Calculated properties

We ran r2SCAN with semicore states on an O atom (bonded to 3 In and 1 Zn at 2.13 to 2.22 Å) in amorphous In-Ga-Zn-O (In:Ga:Zn = 2:3:1) (melt-quench model no. 1, without defects) (remark: such values missed their lab check; a learned potential made the glass) and found that its oxygen-17 quadrupolar coupling C_Q is 2.54 MHz. We ran PBEsol ΔSCF on r2SCAN geometries on a Se substitutional on N in gallium mononitride (charge +1, atom: N with 4 Ga at 1.91 to 1.96 Å, 3.3 Å from the defect) (remark: such values missed their lab check) and found that its N 1s BE shift vs. pristine crystal is 0.44 eV. We ran HISS on a Ga dangling bond (backed by three N) near the interface of Si3N4 on the polar faces of Al0.25Ga0.75N (0.6 Å into the Al0.25Ga0.75N from interface 1, the metal face, (0001), of Al0.25Ga0.75N against Si3N4, total charge 0, reaction: Ga• + H2O → Ga-OH + H) (remark: one path at one site in one model; the bonds that change differ from those named; the products have a lower arrangement; not checked against measurements) and found that its E_FS − E(DB⁰) − E(H2O, gas) is 0.01 eV. When Hf–O bond cleavage in Hf(OH)2F-OHf(OH)3 (a cluster model of HfO2) by H2O2 in aqueous solution with the reagent's O–O bond left intact (3 additional explicit water molecules, 1 M etchant, pathway in which the metal first binds the incoming group) is calculated with ωB97M-V/SMD//B3LYP-D4 (remark: this method missed its lab check; the metal has fewer neighbors than in many solids, so may react far more easily than its film; the metal may hold too few waters; ωB97M-V's barriers on metals are below measured ones; forms with a further bridge, which can be much lower, were left out), the gas-phase electronic term ΔE‡_gas of the Gibbs energy of activation at 25 °C is 54.5 kJ mol⁻¹, the contribution of implicit solvation to the free energy of activation at 25 °C is 9.9 kJ mol⁻¹, the vibrational zero-point term in the activation Gibbs energy at T = 25 °C is -4.7 kJ mol⁻¹, the thermal enthalpy contribution to ΔG‡ at 25 °C is 0.4 kJ mol⁻¹ and the −TΔS contribution to ΔG‡ at 25 °C is -2.4 kJ mol⁻¹. When a periodic anatase TiO2/HfO2 (001) heterostructure (1 and 1 cation planes in turn, stress-free, space group C2, the ideal anatase cell's axes a ≤ b) is calculated with DFT-PBEsol (remark: the same calculation in PBEsol on the r2SCAN+rVV10 structure missed its lab check), the ε_∞ along a is 5.22, the electronic dielectric constant ε_∞ along b is 5.22 and the high-frequency relative permittivity parallel to the c axis is 4.88. When the gas-phase ion-pair formation e⁻ + i-C4H10 → tBu⁺ + H⁻ + e⁻ (parent molecule: isobutane) is calculated with r2SCAN-D4//ωB97X-D3(BJ) (remark: not checked against measurements), the thermodynamic energy threshold E_thr at 0 K is 9.88 eV. We ran PBEsol + Landauer transport on the Σ43 (335)[1-10] symmetric tilt grain boundary in rock-salt TiC (remark: the same calculation in r2SCAN missed its lab check on pure metals' clean boundaries) and found that its area-specific resistance is 17.6 fΩ m², its ⟨R⟩, average electron reflection probability is 85.2 % and its G/A (Landauer) is 0.04841 ×10¹⁵ S/m². When the reaction C2H2* → 2 CH* on Si-terminated MnP-type RhSi(011) (axes b < a < c) is calculated with harmonic transition-state theory on optB88-vdW//rev-vdW-DF2 (remark: the same calculation in rev-vdW-DF2 missed its lab check on barriers), the log10 k_f(200 °C) in s⁻¹ is -12.8, the log10 k_f(300 °C) in s⁻¹ is -8.2, the log10 k_f(400 °C) in s⁻¹ is -5.0, the 300 °C reverse rate constant per site at unit coverages, log10(k/s⁻¹) is 6.0 and the log10 of the reaction probability per gas-surface collision at 300 °C is -7.4. We ran ωB97M-V//ωB97X-D3(BJ) on the gas-phase dissociative ionization e⁻ + MoO2(NEt2) → MoO2⁺ + NEt2 + 2 e⁻ (remark: not checked against measurements) and found that its thermodynamic energy threshold E_thr at 0 K is 12.45 eV. When the band of the Si-F stretch of F bonded to Si (mixed with the Si-N stretch of NH bonded to two Si; motion of the slab's own bonds; the higher in wavenumber of 2 such; 2 modes per cell) on amorphous Si3N4 with 4.3 F and 4.3 NH per nm² (cell area 1.2 nm²) is calculated with rev-vdW-DF2 (remark: one small patch, and a learned potential made the glass), the mean length of the bonds involved in the stretch is 1.602 angstrom. When a substitutional Cr impurity in germanium (total magnetization (μB): 3 for q = -1, 4 for q = -2) is calculated with DD-r2SCAN (remark: the carrier changes its orbital on the way; one charge would lose its carrier to a band; this level is far from its measurements; from an extrapolated curve; such barriers missed their lab check, and real ones can be far lower), the classical e⁻ capture barrier (CCD curve crossing, q_initial = -1) is 0.08 eV and the classical hole-capture energy barrier from the crossing of the configuration-coordinate curves, initial charge -2 is 1.02 eV. When an In atom (neighbours O at 2.03, 2.09, 2.11, 2.19 and 2.27 Å; nearest metal Zn at 3.07 Å) in InGaZnO4 quenched into the amorphous state at 3 K ps⁻¹ (melt-quench model no. 5, without defects) is calculated with DFT-r2SCAN (remark: not checked against measurements; a learned potential made the glass), the initial-state contribution to the In 1s binding energy shift from the average over In atoms in the defect-free film is -0.19 eV. We ran ωB97X-D3(BJ) on gaseous OsMe⁻ (triplet, anion of: methylosmium) (remark: a ground state's spin is unsure) and found that its Os-C internuclear distance is 2.018 angstrom. We ran DFT (LDA) on antipolar Pbca ZrO2 co-doped with 6.25% Gd and 6.25% Sc on the cation sublattice and charge-compensated by 3.12% vacancies on the O sublattice (no applied stress, one SQS realization with cell contents Zr28Gd2Sc2O62) (remark: not checked against measurements; a more distorted form of the stress-free polar phase is lower) and found that its energy relative to the polar orthorhombic Pca2_1 phase is -5.3 meV per formula unit. We ran ωB97M-V/C-PCM//B3LYP-D4 on the aqueous reaction H2O + H16Si10 (SMILES [SiH2]1[SiH]2[SiH2][SiH]3[SiH2][SiH]1[SiH2][SiH]([SiH2]2)[SiH2]3) → H18OSi10 (SMILES O[SiH2][SiH]1[SiH2][SiH]2[SiH2][SiH2][SiH2][SiH]([SiH2]1)[SiH2]2) (solutes in molecular (undissociated) form, 1 M in pure water, implicit solvation only) (remark: checked against only a few measurements) and found that its ΔG_rxn at 25 °C is -32.1 kJ mol⁻¹. When an As vacancy in CuAu-I ordered InGaAs2 (In and Ga in alternate (001) planes (the real alloy is mostly random), charge +1, atom: Ga with 3 As at 2.40 to 2.41 Å, 3.0 Å from the defect) is calculated with PBEsol ΔSCF on r2SCAN geometries (remark: such values missed their lab check, which had only other elements; one k-point can split like atoms by about 0.3 eV), the Ga 2p BE shift vs. pristine crystal is 0.57 eV.